First-principles data

| Compound | Symmetry | Theory | Result |
|---|---|---|---|
| tetragonal SrY₂Pd₃ | P4/mmm, No. 123 | r²SCAN | interband ε2 (0.5 eV) 30; interband ε2 (0.75 eV) 11; interband ε2 (1 eV) 12; interband ε2 (1.25 eV) 18; interband ε2 (1.5 eV) 17; interband ε2 (2 eV) 9.7 |
| La2Pt4GeSb3 | P-4m2 | r²SCAN | density 11.2 g/cm³ |
| orthorhombic SrPtIn₄ | Cmcm, No. 63 | r²SCAN | formation energy -0.62 eV/atom |
| monoclinic Sc₂O(TeO₃)₂ | C2/c, No. 15 | r²SCAN with spin–orbit coupling | r2SCAN gap with the coupling 3.90 eV |
| triclinic AgTeO₄ | P1̄, No. 2 | r²SCAN | energy above hull 72 meV/atom; cohesive energy 3.40 eV/atom; density 6.28 g/cm³; formation energy with spin-orbit coupling -0.641 eV/atom |
| tetragonal NiRu₄Ir₄ | I4/mmm, No. 139 | r²SCAN | reflectance (450 nm) 73 %; reflectance (550 nm) 76 %; reflectance (633 nm) 78 %; reflectance (650 nm) 78 % |
| rhombohedral SrAg₈Te₆ | R3̄, No. 148 | r²SCAN+rVV10 | states at Fermi level with spin-orbit coupling 0.49 per eV per atom |
| monoclinic LiScGe₂O₆ | P2₁/c, No. 14 | HSE06 | computed band gap 5.70 eV |